hydroxylated alpha-phase Al2O3 (0001) with 15.3 × 10¹⁴ bridging OH groups per cm², O atom (in C6H14O3V; bonded to C and V; accepting an H bond from O; one of 2 alike) of the adsorbed product of the step O-H* + VO(OiPr)3 → O-VO(OiPr)2* + iPrOH, 0.73 nm⁻² coverage by r2SCAN+rVV10 (remark: the product may have lower forms) → bond length O-C 1.43 Å, bond length O-V 1.79 Å, hydrogen-bond length from H to its acceptor (accepted from O) 1.89 Å, height above the adsorbate-free surface's top heavy atom 2.4 Å